DFT results

According to r2SCAN, Au₂NiAl [P4/mmm] has a ρλ product along the least favorable axis of 17.8 ×10⁻¹⁶ Ω m².
According to r2SCAN+rVV10, Ba₆S₅F [C2/m] has a ρλ product along the least favorable axis of 52.4 ×10⁻¹⁶ Ω m².
According to r2SCAN, Sc₅TaRu₆ [Cmmm] has a ρλ product along the least favorable axis of 9.34 ×10⁻¹⁶ Ω m².
According to r2SCAN, Ti₅Rh₆Ga [Immm] has a ρλ product along the least favorable axis of 45.2 ×10⁻¹⁶ Ω m².